Within G0W0 from r2SCAN, zinc-blende aluminium antimonide (geometry: r2SCAN-rVV10) is found to have a calculated energy gap of 2.02 eV. In the lab, it shows a band gap of 1.65 eV (indirect).